Calculated properties

substitutional N at the O site in low-density amorphous InGaZnO4 (ρ = 5.24 g/cm³), mean over 3 sites with 1 In + 1 Ga + 1 Zn around the replaced O / HSE06 (remark: a learned potential made the glass; not checked against measurements, and a related check on crystals missed; the RPA puts such levels lower in energy) / (+/−) CTL below the CBM: 1.37 eV
STHs (O-O peroxide defect, q = +2) in a-Ga-Zn-O (Ga/Zn = 1/5), on atoms up to a few Å from an O site at the VB top, whose original bonds to Zn measured 1.93, 2.01, 2.04 and 2.08 Å / r2SCAN (remark: a learned potential made the glass; not checked against measurements, and a related check on crystals missed; one site in one model; the holes would rather be in the valence band) / (2+/0) CTL below the CBM: 1.68 eV / (2+/0) CTL above the VBM: -0.35 eV
N on O's site in amorphous In-Ga-Zn oxide (In:Ga:Zn = 2:1:1), at an O site originally bonded to In at 2.02 Å, In at 2.06 Å, In at 2.12 Å / DD-PBE0 (remark: a learned potential made the glass; not checked against measurements, and a related check on crystals missed; one site in one model) / (+/−) CTL below the CBM: 0.84 eV / (+/−) CTL above the VBM: 2.14 eV
F on O's site in amorphous In-Ga-Zn oxide (In:Ga:Zn = 1:1:2), at an O site originally bonded to Ga at 1.79 Å, Ga at 1.85 Å, Zn at 1.94 Å / r2SCAN (remark: a learned potential made the glass; not checked against measurements; one site in one model; in a larger cell the conduction band may take its electrons) / (+/−) CTL below the CBM: -0.92 eV
an O vacancy in amorphous Ga2O3, 180-atom sample no. 1 / HISS (remark: a learned potential made the glass; not checked against measurements) / defect level +2/0 below EC (positive = below the CBM), with each charge state at its minimum-energy site: 0.54 eV
interstitial H in amorphous In-Zn oxide (In:Zn = 1:1), mean over sites / HISS (remark: a learned potential made the glass; not checked against measurements; some of its traps are shallow in r2SCAN, and may ionise in a larger cell) / (+/−) CTL below the CBM: -0.66 eV / E_CBM − ε(+1/-1), with any energy-lowering hop made in each charge state: -0.65 eV / thermodynamic transition level (+1/-1) below EC (only the hydride considered at q = -1): -0.87 eV
an O vacancy in amorphous Ga-Zn oxide (Ga:Zn = 2:1), 168-atom sample no. 4 / HSE06 (remark: a learned potential made the glass; not checked against measurements; the RPA puts such levels lower in energy) / defect level +2/0 below EC (positive = below the CBM), with each charge state at its minimum-energy site: 0.36 eV
N on O's site in amorphous In-Ga-Zn oxide (In:Ga:Zn = 1:4:1), at an O site originally bonded to Ga at 1.85 Å, Ga at 1.90 Å, Ga at 2.13 Å, Zn at 2.20 Å / HSE06 (relaxed in HSE06) (remark: a learned potential made the glass; not checked against measurements, and a related check on crystals missed; one site in one model; includes a lasting rearrangement of the glass) / donor ionization energy (+/0): 0.60 eV / (+/−) CTL above the VBM: 2.03 eV / (+/0) CTL above the VBM: 2.30 eV
molecule of O2 occupying an interstice in an amorphous oxide of In and Ga in the atomic ratio 1:2, cavity-adjacent site, triplet η¹-O2 on In when q = 0, r(In–O) = 2.61 Å, terminal O not metal-coordinated / HSE06 (relaxed in HSE06) (remark: a learned potential made the glass; not checked against measurements, and a related check on crystals missed; one site in one model) / (0/2−) CTL below the CBM: 0.71 eV / (0/−) CTL below the CBM: 0.79 eV / (−/2−) CTL below the CBM: 0.62 eV
N_O in amorphous In-Ga-Zn-O (In:Ga:Zn = 4:2:3), O site, original bond lengths 1.94 Å (Zn) and 2.12, 2.24, 2.28 Å (In) / HISS (remark: a learned potential made the glass; not checked against measurements, and a related check on crystals missed; one site in one model) / (+/−) CTL below the CBM: 1.18 eV / (+/−) CTL above the VBM: 1.84 eV
STHs (O-O peroxide defect, q = +2) in a-In-Ga-O (In/Ga = 1/5), located within a few Å of an O atom contributing to the VBM, whose bonds were originally 1.82 and 2.07 Å to Ga and 2.08 Å to In / HSE06 (remark: a learned potential made the glass; not checked against measurements, and a related check on crystals missed; one site in one model) / (2+/0) CTL below the CBM: 2.33 eV / (2+/0) CTL above the VBM: 0.86 eV
hydrogen interstitial defect in amorphous In-Ga-Zn oxide of metal composition In:Ga:Zn = 3:1:1, realization no. 7 of the 168-atom cell / HSE06 (relaxed in HSE06) (remark: a learned potential made the glass; not checked against measurements; the RPA puts such levels lower in energy) / conduction band minimum minus the (+1/-1) transition level from the lowest formation energy over sites in each charge state (only the hydride included for -1): -1.14 eV / defect level +1/-1 below EC (positive = below the CBM), with each charge state at its minimum-energy site: -0.78 eV
one N atom replacing one O atom in amorphous In-Zn oxide (In:Zn atomic ratio 1:2), O site, first shell in the undefected cell: 2 Zn at 1.96, 2.03 Å + 2 In at 2.06, 2.46 Å / DD-PBE0 (remark: a learned potential made the glass; not checked against measurements, and a related check on crystals missed; one site in one model) / (+/−) CTL below the CBM: 0.86 eV / (+/−) CTL above the VBM: 1.76 eV
hydrogen interstitial defect in amorphous In-Ga-Zn oxide of metal composition In:Ga:Zn = 4:1:1, realization no. 4 of the 174-atom cell / HSE06 (relaxed in HSE06) (remark: a learned potential made the glass; not checked against measurements; the RPA puts such levels lower in energy) / conduction band minimum minus the (+1/-1) transition level from the lowest formation energy over sites in each charge state (only the hydride included for -1): -1.11 eV / defect level +1/-1 below EC (positive = below the CBM), with each charge state at its minimum-energy site: -0.83 eV
N on O's site in amorphous In-Ga-Zn oxide (In:Ga:Zn = 2:3:1), at an O site originally bonded to Ga at 1.86 Å, In at 2.05 Å, Ga at 2.23 Å / r2SCAN (remark: a learned potential made the glass; not checked against measurements, and a related check on crystals missed; the RPA puts such levels lower in energy; one site in one model; may include the glass's own relaxation) / (+/−) CTL below the CBM: 0.70 eV
N_O in amorphous In-Ga-Zn-O (In:Ga:Zn = 5:1:6), O site, defect-free cell: d(O–Zn) = 2.02, 2.24 Å, d(O–In) = 2.14, 2.36 Å / HSE06 (remark: a learned potential made the glass; not checked against measurements, and a related check on crystals missed; the RPA puts such levels lower in energy; one site in one model) / (+/−) CTL below the CBM: 0.25 eV
oxygen vacancy in amorphous indium–gallium–zinc oxide (In:Ga:Zn atomic ratio 10:1:1), realization no. 5 of the 177-atom cell / HISS (remark: a learned potential made the glass; not checked against measurements) / defect level +2/0 below EC (positive = below the CBM), with each charge state at its minimum-energy site: -0.20 eV
hydrogen interstitial defect in amorphous In-Ga-Zn oxide of metal composition In:Ga:Zn = 3:2:1, realization no. 2 of the 174-atom cell / DD-PBE0 (remark: a learned potential made the glass; not checked against measurements) / conduction band minimum minus the (+1/-1) transition level from the lowest formation energy over sites in each charge state (only the hydride included for -1): -0.54 eV / defect level +1/-1 below EC (positive = below the CBM), with each charge state at its minimum-energy site: 0.01 eV
Cl_O in amorphous In-Ga-Zn-O (In:Ga:Zn = 2:2:1), site: O, original bonds: O–Ga 1.83 Å, O–Ga 1.87 Å, O–In 2.19 Å / HSE06 (relaxed in HSE06) (remark: a learned potential made the glass; not checked against measurements; one site in one model) / (+/−) CTL below the CBM: -0.23 eV
substrate-free 1L h-BN with one adsorbed Pd atom / rev-vdW-DF2 (remark: the electrons may not be bound; the conduction band edge is a weakly bound state; such values missed their lab check) / (0/−) CTL below the CBM: 0.32 eV
oxygen vacancy in amorphous indium–gallium–zinc oxide (In:Ga:Zn atomic ratio 1:3:6), realization no. 6 of the 154-atom cell / r2SCAN (remark: a learned potential made the glass; not checked against measurements; the RPA puts such levels lower in energy) / defect level +2/0 below EC (positive = below the CBM), with each charge state at its minimum-energy site: -0.28 eV
one F atom replacing one O atom in amorphous In-Ga oxide (In:Ga atomic ratio 3:1), O site, original bond lengths 1.85 Å (Ga) and 2.17, 2.31, 2.32 Å (In) / HISS (remark: a learned potential made the glass; not checked against measurements; one site in one model; includes a lasting rearrangement of the glass) / (+/−) CTL below the CBM: -1.32 eV
one N atom replacing one O atom in amorphous In-Zn oxide (In:Zn atomic ratio 2:1), O site, d(In–O) = 2.04, 2.05, 2.11 Å in the defect-free cell / HSE06 (relaxed in HSE06) (remark: a learned potential made the glass; not checked against measurements, and a related check on crystals missed; the RPA puts such levels lower in energy; one site in one model; includes a lasting rearrangement of the glass) / (+/−) CTL below the CBM: 0.61 eV
N_O in amorphous In-Ga-Zn-O (In:Ga:Zn = 1:2:1), O site, d(Ga–O) = 1.82, 1.85, 2.09 Å in the defect-free cell / HSE06 (relaxed in HSE06) (remark: a learned potential made the glass; not checked against measurements, and a related check on crystals missed; one site in one model; includes a lasting rearrangement of the glass) / donor ionization energy (+/0): 0.22 eV / (0/−) CTL below the CBM: 0.95 eV / (+/−) CTL above the VBM: 2.03 eV / (+/0) CTL above the VBM: 2.39 eV / acceptor ionization energy (0/−): 1.66 eV